First-principles data

orthorhombic Ti<sub>3</sub>Mn intermetallic [Immm]
functional: MACE-MPA-0 (machine-learned potential)
heat of formation: -0.17 eV per atom

orthorhombic Hf<sub>6</sub>Nb<sub>2</sub>VIn<sub>3</sub> intermetallic [Cmmm]
functional: HSE
remark: doubtful
heat of formation: -0.22 eV per atom

beta-copper(I) tetraiodomercurate(II) [I-42m]
functional: rVV10
heat of formation: -0.48 eV per atom

tetragonal Pt<sub>4</sub>Pd<sub>6</sub>LiAg intermetallic [I4/mmm]
functional: BEEF-vdW
heat of formation: -0.10 eV per atom

monoclinic Nb<sub>2</sub>WVC<sub>4</sub> (niobium tungsten vanadium carbide) [Cm]
functional: HSE
heat of formation: -0.17 eV per atom

monoclinic Li<sub>4</sub>IrO<sub>4</sub> (lithium iridium oxide) [C2/m]
functional: r²SCAN
remark: not the ground state
heat of formation: -1.55 eV per atom

Mg2Y3In [P-3m1]
functional: r²SCAN
heat of formation: -0.34 eV per atom

trigonal NaSrLaBr<sub>6</sub> (sodium strontium lanthanum bromide) [P3]
functional: MACE-MPA-0 (machine-learned potential)
heat of formation: -2.12 eV per atom

hexagonal TiIrAl intermetallic [P-62m]
functional: MS-PBEl
heat of formation: -0.90 eV per atom

tetragonal Ti<sub>3</sub>NbMoGa<sub>3</sub> intermetallic [P4mm]
functional: optB86b-vdW
remark: doubtful: it includes the strain energy of another functional's geometry
heat of formation: -0.23 eV per atom

rhombohedral CaScSe<sub>2</sub> (calcium scandium selenide) [R-3m]
functional: HSE
remark: doubtful: it includes the strain energy of another functional's geometry
heat of formation: -1.94 eV per atom

rhombohedral Ba<sub>3</sub>SiS<sub>4</sub>O [R3m]
functional: HSE
heat of formation: -2.08 eV per atom

monoclinic Cu<sub>5</sub>Sn intermetallic [C2]
functional: MACE-MPA-0 (machine-learned potential)
heat of formation: 0.02 eV per atom

tetragonal Rb<sub>5</sub>NaO<sub>2</sub>Te [P4/mmm]
functional: HSE
heat of formation: -0.98 eV per atom

Zr2WN [P63/mmc]
functional: PET-OMAD-S (machine-learned potential)
heat of formation: -0.71 eV per atom

triclinic ordered YAl<sub>0.5</sub>In<sub>0.5</sub>Br<sub>4</sub> [P-1]
functional: DFT-LDA
heat of formation: -1.71 eV per atom

tetragonal Ba<sub>2</sub>IrZnN (barium iridium zinc nitride) [P4/mmm]
functional: MACE-MPA-0 (machine-learned potential)
heat of formation: -0.33 eV per atom

cubic NiAu<sub>7</sub> intermetallic [Fm-3m]
functional: MS-B86bl
heat of formation: 0.05 eV per atom

monoclinic ordered Sn<sub>0.2</sub>Ge<sub>0.7</sub>Si<sub>0.1</sub> [Cm]
functional: BEEF-vdW
heat of formation: 0.05 eV per atom

triclinic ordered WSe<sub>1.25</sub>S<sub>0.25</sub>Te<sub>0.5</sub> [P1]
functional: SevenNet-0+D3(BJ) (machine-learned potential)
heat of formation: -0.56 eV per atom

orthorhombic Sr<sub>2</sub>Co<sub>3</sub>O<sub>5</sub> (strontium cobalt oxide) [Immm]
functional: r²SCAN
remark: doubtful: the cell isn't fully relaxed
heat of formation: -1.82 eV per atom

Ga4NP2As [Pmm2]
functional: DFT-LDA
heat of formation: -0.36 eV per atom

cubic TaTiMn<sub>4</sub> intermetallic [F-43m]
functional: AM05
heat of formation: -0.29 eV per atom

monoclinic Sn<sub>3</sub>Ge<sub>3</sub>Se<sub>2</sub>Te<sub>4</sub> [Cm]
functional: AM05
heat of formation: -0.23 eV per atom

tetragonal Ti<sub>5</sub>VAu<sub>2</sub> intermetallic [P-4m2]
functional: mBEEF
heat of formation: -0.44 eV per atom

rhombohedral potassium calcium bromide [R-3]
functional: r²SCAN
heat of formation: -2.30 eV per atom

orthorhombic CsLiCdTeSe [C222<sub>1</sub>]
functional: r²SCAN
heat of formation: -1.16 eV per atom

Ti2WPt [Fm-3m]
functional: GGA-PBEsol
heat of formation: -0.55 eV per atom

In4AlN2Sb3 [R3m]
functional: PET-OMat-S (machine-learned potential)
heat of formation: 0.16 eV per atom

As2O2Se [I4/mmm]
functional: MACE-MPA-0 (machine-learned potential)
heat of formation: -0.55 eV per atom

rhombohedral Be<sub>2</sub>Zn<sub>3</sub>S<sub>2</sub>Se<sub>3</sub> [R3m]
functional: PET-OMAD-S (machine-learned potential)
heat of formation: -0.76 eV per atom

monoclinic Cu<sub>3</sub>Al<sub>2</sub>NiO<sub>6</sub> (copper aluminum nickel oxide) [C2/m]
functional: HSE
heat of formation: -1.79 eV per atom